Calculated properties

Task: estimate the r²SCAN+rVV10 result for the Sb_6 cluster on the clean wurtzite ZnO(101̄0) surface (lowest flat-lying form) (remark: the flat form isn't level).
Answer: minimum intra-cluster Sb-Sb bond length 2.79 Å, shortest distance to a surface O atom 2.07 Å, sum of the Bader charges of the cluster atoms 1.31 e, net Hirshfeld spin moment of the cluster 0.0 Bohr magnetons and cluster/support interaction energy with the isolated cluster kept at its adsorbed geometry (positive for attraction) 7.21 eV